- SiBr2I adspecies on the Si termination of Mo3Si(110): RPBE//rev-vdW-DF2 (remark: the same calculation in rev-vdW-DF2 missed its lab check) ΔE_form (ref. HBr(g), SiH4(g), HI(g), H2(g)) -2.82 eV
- a-GaZnO (Ga:Zn = 5:1), Ga atom (bonded to 4 O; 3.69 Å from the defect) at an O vacancy holding two H (charge 0; as two H on metals; the missing O was bonded to 3 Ga; nearest metals Ga at 1.6 Å, Ga at 2.0 Å, Ga at 2.1 Å, Ga at 3.5 Å and Ga at 3.5 Å): DFT-r2SCAN (remark: not checked against measurements; a learned potential made the glass; with the core hole its sign may differ) Ga 1s binding energy shift without final-state effects, relative to the Ga average in the defect-free film 0.38 eV, initial-state Ga 1s core-level binding energy shift relative to the same atom in the defect-free structure 0.11 eV
- InGaZnO4 in the amorphous phase, In atom (neighbours O at 2.12, 2.13, 2.18 and 2.24 Å; nearest metal Ga at 2.79 Å; 1.79 Å from the defect) with the most spin in its sphere at an O vacancy holding one H (charge 0; as H on metal; the missing O was bonded to 1 In, 1 Ga and 1 Zn; nearest metals Ga at 1.6 Å, In at 1.8 Å, Ga at 2.6 Å, Ga at 3.5 Å and Ga at 3.6 Å): DFT-r2SCAN (remark: a learned potential made the glass; the structure isn't a minimum in HSE06; this form is never the stable one in HSE06) local s spin magnetization inside the PAW sphere 0.070 electrons, on-site p spin magnetisation within the PAW radius 0.074 electrons, d-projected spin population within the atomic PAW sphere 0.012 electrons
- a-InGaO (In:Ga = 3:1), O atom (bonded to 4 In; 3.97 Å from the defect) at interstitial H (charge -1; as a hydroxyl; nearest metals Ga at 2.5 Å, In at 2.6 Å, In at 2.9 Å, Ga at 3.0 Å and In at 3.1 Å): LAK on r2SCAN geometries (remark: such values missed their lab check; a learned potential made the glass; metals trap two of the electrons, and in HSE06 such forms are almost never as stable as charge +1) ¹⁷O QCC (C_Q) 1.68 MHz
- C at the P site of monolayer black phosphorus (free-standing): r2SCAN+rVV10 (remark: depends on the cell's size; such values missed their lab check) (+1/0) level relative to the valence band maximum -0.24 eV, (+1/0) level's depth below the conduction band minimum 1.27 eV, ε(+1/0) vs. vacuum -5.44 eV
- a free-standing (101) film of 8 cation layers cut from polar orthorhombic (Pca21) HfO2, polar axis c, 1×2 cell, with 1 × (O²⁻ added on the positive face and O²⁻ taken off on the negative face) per 73 Å² cell: r2SCAN+rVV10 (remark: not checked against measurements) average bond length d_avg of O coordinated to 2 metal atoms at the surface with negative polarization charge 2.02 Å, mean atoms-in-molecules (AIM) charge per O atom bonded to 2 cations at the negative (P−) polar face -1.28 e, average bond length d_avg of O coordinated to 3 metal atoms at the surface with negative polarization charge 2.12 Å, mean atoms-in-molecules (AIM) charge per O atom bonded to 3 cations at the negative (P−) polar face -1.31 e
- Ru(CH3NC(CH3)NCH2)(Me-amd)(CO)2 adsorbed on Ru(0001), Me-amd: N,N'-dimethylacetamidinate: rev-vdW-DF2 (remark: this method missed its lab check; some starts fell apart, so it may be short-lived) formation energy E_f with respect to solid ruthenium and gaseous CH4, NH3, H2O and H2 8.56 eV
- amorphous SiO2 with 4.1×10¹⁴ OH/cm², reaction O-H* + Hf(NMe2)4 → O-Hf(NMe2)3* + HNMe2 (Hf(NMe2)4 = tetrakis(dimethylamido)hafnium) at a full inhibitor layer of butyltrihydroxysilane (bound by Si(nBu)(OH)3 + H* → SiC4H11O2* + H2O; 2.8 per nm²), less one molecule per cell,, at a gas pressure of 10 Pa, in a 1.45 nm² simulation cell: transition-state theory on ωB97M-V//r2SCAN+rVV10 (remark: not checked against measurements; one patch of a glass that a learned potential made; the slab has a lower form; with estimated vibrations) Ea for desorption of the gaseous product (Arrhenius, 250 °C) 0.78 eV, log10(k_des/s⁻¹) of the gaseous product at 250 °C 9.3
- scandium-doped tetragonal Hf0.5Zr0.5O2 (space group P42/nmc) with Sc on 12.5% of its cation sites and compensating vacancies on 3.12% of its O sites, fully relaxed Hf14Zr14Sc4O62 supercell, one special quasi-random structure: DFT-PBEsol (remark: not checked against measurements) shortest lattice parameter of the pseudocubic cell 5.052 Å, middle pseudocubic lattice parameter 5.055 Å, longest pseudocubic lattice parameter 5.122 Å
- gas-phase unimolecular decomposition of the GeClBr3 cation to GeClBr2 + Br⁺: ωB97M-V//ωB97X-D3(BJ) (remark: not checked against measurements) ΔE of dissociation at 0 K 4.33 eV
- clean TiN(100) surface, bis(ethylcyclopentadienyl)ruthenium adsorbed on a full inhibitor layer of hexafluoroacetylacetone (enol) (bound by Hhfac → C5HO2F6* + ½ H2; 2.8 per nm²), at a gas pressure of 10 Pa, in a 1.78 nm² simulation cell: transition-state theory on r2SCAN+rVV10 (remark: not checked against measurements; its electronic state is in doubt; with estimated vibrations) log10(equilibrium coverage) of the molecularly adsorbed species at 250 °C, as a fraction of sites and with reactions neglected -9.0
- gas-phase reaction GaMe3(NHMe2) → GaMe3 + HNMe2: a collision-limit estimate on PBE0-D3(BJ) (remark: not checked against measurements) maximum possible log10 k∞ at 200 °C, k∞ in s⁻¹ 9.6, maximum possible log10 k∞ at 300 °C, k∞ in s⁻¹ 11.0, maximum possible log10 k∞ at 400 °C, k∞ in s⁻¹ 12.1
- wurtzite GaN, point defect K_Ga, direction-averaged, q = -2, n_def = 1e20 cm⁻³, carrier-phonon scattering not included: HSE06 (partly with r2SCAN force constants) + T-matrix and Boltzmann transport (remark: the same calculation in r2SCAN missed its lab check on dopants that give free carriers) κ_lat at room temperature with the defects modeled as pure mass disorder 193 W/m·K
- Cl/Si(100)-(2×1) with Cl-Si-Si-Cl dimers, etch step (*Ge)(*Si)(*SiCl)SiCl + HCl(g) → (*Si)(*SiCl)SiCl2 + *GeH (HCl breaking the Si-Ge back bond; Ge in place of one of the site's Si neighbours), in-plane cell area of 1.18 nm²: HSE06-D3(BJ)//r2SCAN+rVV10 (remark: not checked against measurements) adsorption energy of the pre-reaction complex (negative if exothermic) -0.16 eV, E_rxn (product minus isolated reactants) 0.36 eV
- gas-phase dissociation BMe2(OiPr) → BMe(OiPr) + CH3: B2GP-PLYP-D3(BJ)//ωB97X-D3(BJ) (remark: not checked against measurements) bond cleavage energy at 0 K 4.25 eV
- the aqueous cleavage of the Si-C bond of Si(OSiH3)(OH)2-CH3 (a cluster model of a low-k organosilicate) by HF, 3 further explicit waters, etchant at 1 mol/L, associative path: DLPNO-CCSD(T)/CBS//B3LYP-D4 plus ωB97M-V/SMD solvation (remark: this method missed its lab check) Gibbs free energy barrier at 25 °C (largest rise from the reactants or any preceding minimum) 172.4 kJ/mol, log10 of the reaction rate per bond in 1/s from the Eyring equation at 25 °C with 1 M etchant -17.4